DFT results

Formula & Space group & Case & Functional & Remark & Result \\
\hline
Ba2LaLuPd4P4 & C2/m & - & HISS & - & DOS near EF (about ±0.4 eV) 0.192 states/eV per atom; BaLaPd2P2–BaLuPd2P2 mixing energy (P-3m1 endmembers as reference) 13.93 meV atom⁻¹ \\
C2TaTiV & C2 & - & optB88-vdW & - & DOS near EF (about ±0.4 eV) 0.511 states/eV per atom \\
S5Se5Ti4Zr & P3m1 & - & HSE06+D3(BJ) & - & DOS near EF (about ±0.4 eV) 0.148 states/eV per atom \\
PdPtTe10 & P-1 & - & hybrid DFT (HSE06) & doubtful: the cells may differ in a second way, such as a distortion that only some of them made, so their differences needn't come from the stated change & DOS near EF (about ±0.4 eV) 0.180 states/eV per atom \\
FeHf5S6 & P-31m & - & rSCAN & not the ground state & DOS near EF (about ±0.4 eV) 0.423 states/eV per atom; spin polarization P close to the Fermi level 6.42 %; maximum spin magnetic moment on a single atom 3.076 μ_B \\
Cu3NiAl8 & Pm-3m & on the lattice of NiPt3Al8 & r2SCAN+rVV10 & doubtful & DOS near EF (about ±0.4 eV) 0.286 states/eV per atom \\
GaGeHf4 & I422 & - & BEEF-vdW & - & DOS near EF (about ±0.4 eV) 0.786 states/eV per atom \\
Co6Sc4TiV & C2/m & - & PBEsol+SOC & - & DOS near EF (about ±0.4 eV) 0.839 states/eV per atom; largest single-atom μ_orb (magnitude) 0.034 μ_B \\